Simulation summary

| compound | symmetry | case | functional | result |
|---|---|---|---|---|
| Al7BN8 | Cm | Sb on Al's site, an ordered alloy, on the 4b site with 4 N neighbours at a mean 1.90 Å | r2SCAN meta-GGA | dNN(Sb–N) at q = 0 2.07 angstrom; Sb dopant offset from the lattice site at q = 0 0.34 angstrom; dNN(Sb–N) at q = -2 2.15 angstrom; Sb dopant offset from the lattice site at q = -2 0.37 angstrom; dNN(Sb–N) at q = -3 2.22 angstrom; Sb dopant offset from the lattice site at q = -3 0.45 angstrom |
| wurtzite AlN | P63mc | Sb on Al's site | DD-RSH-CAM | dNN(Sb–N) at q = -2 2.13 angstrom; Sb dopant offset from the lattice site at q = -2 0.40 angstrom; dNN(Sb–N) at q = -4 2.32 angstrom; Sb dopant offset from the lattice site at q = -4 0.53 angstrom |
| scandium aluminum nitride ScAl7N8 | Cm | antimony replacing scandium, alloy with ordered site occupancies | r2SCAN meta-GGA | dNN(Sb–N) at q = -1 2.08 angstrom; Sb dopant offset from the lattice site at q = -1 0.26 angstrom |
| yttrium aluminum nitride YAl3N4 | Cm | antimony replacing yttrium, alloy with ordered site occupancies | r2SCAN meta-GGA | dNN(Sb–N) at q = +2 1.94 angstrom; Sb dopant offset from the lattice site at q = +2 0.03 angstrom; dNN(Sb–N) at q = +1 2.01 angstrom; Sb dopant offset from the lattice site at q = +1 0.24 angstrom; dNN(Sb–N) at q = 0 2.08 angstrom; Sb dopant offset from the lattice site at q = 0 0.40 angstrom |